First-principles data

r²SCAN predicts that KCa₁₄B₅N₁₅ (space group P4/m) (remark: the magnetic order is undecided) has a total magnetic moment per atom of 0.03 μB per atom.
r2SCAN+U predicts that Sr₃V₅O₁₂ (space group Ia3̄d) has a V/N of 12.9 A^3/atom.